[r2SCAN] Y17Zr2N21 [P4/mmm]: volume per atom = 14.7 Å³ per atom
[r2SCAN] LiLuMg6 [P-43m]: volume per atom = 23.3 Å³ per atom
[r2SCAN+rVV10] CaBiO2Cl [Cmcm]: volume per atom = 18.2 Å³ per atom
[HSE06+D3] AuIn11Si12Se36 [C2]: volume per atom = 23.6 Å³ per atom